Computed values

NpSi₂ [C2/c, No. 15], neutral neptunium monovacancy, 24-atom supercell, Si-rich conditions by r²SCAN (remark: doubtful: it includes the strain energy of another functional's geometry) -> formation enthalpy 1.9 eV
Pt₂CoZr [I4/mmm, No. 139], neutral zirconium monovacancy, relative to the pure elements, supercell of 36 atoms by SevenNet-l3i5 (machine-learned potential) -> formation enthalpy 4.3 eV
Sn₃Sr₅ [Fmmm, No. 69], neutral hydrogen interstitial, 32-atom supercell, Sn-rich conditions by BEEF-vdW (remark: doubtful: it includes the strain energy of another functional's geometry) -> formation enthalpy -0.8 eV
Ga7P4AsSb2 [Cm], neutral Ga vacancy (site 3 of 7), 28-atom cell, from the pure elements by PET-OMat-S (machine-learned potential) -> formation enthalpy 2.7 eV
Pt5InBi [P4/mmm], neutral Pt vacancy (10-fold site), 28-atom cell, from the pure elements by WC (remark: doubtful: it includes the strain energy of another functional's geometry) -> formation enthalpy 0.7 eV
SnCrO₂ [P6₃/mmc, No. 194], neutral tin monovacancy, relative to the pure elements, supercell of 32 atoms by r²SCAN -> formation enthalpy 0.5 eV
HfAg₂RbCsSe₄ [P2, No. 3], neutral hafnium monovacancy, relative to the pure elements, supercell of 36 atoms by HSE06 (remark: doubtful: it includes the strain energy of another functional's geometry) -> formation enthalpy 7.1 eV
Ni₃PdB₂ [Fmm2, No. 42], neutral palladium monovacancy, relative to the pure elements, supercell of 36 atoms by r²SCAN -> formation enthalpy 1.0 eV
Ru₂Ba₃O₇ [I4/mmm, No. 139], neutral barium monovacancy (12-fold site), relative to the pure elements, supercell of 24 atoms by HSE06 (remark: doubtful: it includes the strain energy of another functional's geometry) -> formation enthalpy 6.5 eV
Sr2Cu4GeAs3 [P-4m2], neutral Ge-on-As antisite (5-fold site), 30-atom cell, from the pure elements by r²SCAN -> formation enthalpy 0.9 eV
AlGa₂InSb₄ [P-42m, No. 111], neutral aluminum self-interstitial, relative to the pure elements, supercell of 32 atoms by LDA (remark: doubtful: it includes the strain energy of another functional's geometry) -> formation enthalpy 1.7 eV
Zr₂HfN [Cmc2₁, No. 36], neutral hafnium monovacancy, relative to the pure elements, supercell of 32 atoms by MACE-MPA-0 (machine-learned potential) -> formation enthalpy 3.2 eV
Ga₃InP₃As [R3m, No. 160], neutral arsenic antisite on the indium site, relative to the pure elements, supercell of 32 atoms by HSE06 (remark: doubtful: it includes the strain energy of another functional's geometry) -> formation enthalpy 1.6 eV
CuSrGe [P6₃/mmc, No. 194], neutral strontium self-interstitial, relative to the pure elements, supercell of 24 atoms by r2SCAN+SOC (remark: doubtful) -> formation enthalpy 3.0 eV
Y6Au5Sn [Cmmm], neutral Y vacancy (next to 7 Au, 1 Sn and 6 Y), 36-atom cell, from the pure elements by HSE06 (remark: doubtful: it includes the strain energy of another functional's geometry) -> formation enthalpy 1.8 eV
Zr₈C₃N₂ [C2/m, No. 12], neutral carbon self-interstitial, relative to the pure elements, supercell of 26 atoms by GAM (remark: doubtful: it includes the strain energy of another functional's geometry) -> formation enthalpy -0.7 eV
ReWNb₂Se₈ [Pmm2, No. 25], neutral rhenium antisite on the selenium site (site 4 of 4), relative to the pure elements, supercell of 24 atoms by r²SCAN (remark: doubtful: it includes the strain energy of another functional's geometry) -> formation enthalpy 4.5 eV
Cd₄MgS₂Se₃ [Cm, No. 8], neutral sulfur monovacancy (next to 4 Cd), relative to the pure elements, supercell of 30 atoms by PBEsol (remark: doubtful: it relaxed to a cell whose proportions differ from the given one's by over 8%) -> formation enthalpy 2.7 eV
Sc2CoAl8 [P4/mmm], neutral Al interstitial, 33-atom cell, from the pure elements by r²SCAN -> formation enthalpy 1.5 eV
NbTeBr₃ [P2/c, No. 13], neutral niobium monovacancy, relative to the pure elements, supercell of 40 atoms by PET-OMat-S+D3(BJ) (machine-learned potential) -> formation enthalpy 3.2 eV
VPd12Ag3 [P4/mmm], neutral Pd vacancy (site 2 of 5), 32-atom cell, from the pure elements by SevenNet-0 (machine-learned potential) -> formation enthalpy 0.9 eV
Si7Ge4Sn3 [Cm], neutral Sn vacancy (next to 3 Si and 1 Sn), 42-atom cell, from the pure elements by r²SCAN (remark: doubtful) -> formation enthalpy 2.8 eV
Ga₄V₂Sc [I4/mmm, No. 139], neutral gallium antisite on the scandium site, relative to the pure elements, supercell of 28 atoms by r²SCAN -> formation enthalpy 3.2 eV
Hg₂Cd₄SeTe₅ [P3m1, No. 156], neutral tellurium monovacancy (site 1 of 5), relative to the pure elements, supercell of 36 atoms by r2SCAN+SOC (remark: doubtful: it includes the strain energy of another functional's geometry) -> formation enthalpy 1.5 eV